Calculated properties

formula; symmetry; system; functional; remark; result
Sc3Ga5O12; Ia-3d; Cl substitutional on O (ClO), growth conditions giving the lowest defect formation energy; r²SCAN with HSE06 band edges; further charges may be stable; defect formation energy at the valence band maximum (q = +1) -1.17 eV
Al4GeO8; C2/m; Sb substitutional on Ge (SbGe), growth conditions giving the lowest defect formation energy; r²SCAN with HSE06 band edges; -; "defect formation energy at the valence band maximum (q = +1) -2.41 eV; defect formation energy at the valence band maximum (q = 0) 2.51 eV; defect formation energy at the valence band maximum (q = -1) 7.08 eV"
BaNb2O6 (barium metaniobate); Pbam; C substitutional on O (CO), Wyck. 4h, x/a = 0.2, y/b = 0.54, z/c = 0.5, allowed chemical potentials that minimize the defect's E_f; r²SCAN with HSE06 band edges; further charges may be stable; "defect formation energy at the valence band maximum (q = +3) -4.56 eV; defect formation energy at the valence band maximum (q = +2) -2.08 eV; defect formation energy at the valence band maximum (q = 0) 4.36 eV; defect formation energy at the valence band maximum (q = -1) 7.61 eV; defect formation energy at the valence band maximum (q = -2) 9.78 eV"
monoclinic indium orthoniobate; -; W substitutional on Nb (WNb), growth conditions giving the lowest defect formation energy; r²SCAN with HSE06 band edges; -; "defect formation energy at the valence band maximum (q = +1) -3.64 eV; defect formation energy at the valence band maximum (q = 0) 0.22 eV; defect formation energy at the valence band maximum (q = -1) 5.01 eV; defect formation energy at the valence band maximum (q = -2) 9.83 eV"